Calculated properties

Au3In2GaO6 (space group C2/m); r2SCAN; ⟨d⟩ from the Au site to its 2 NNs: 2.062 Å